| Compound | Space group | Theory | Heat of formation [eV atom⁻¹] |
|---|---|---|---|
| Nb₄Tl₂O₁₁ | P2₁/m | r2SCAN meta-GGA | -2.55 |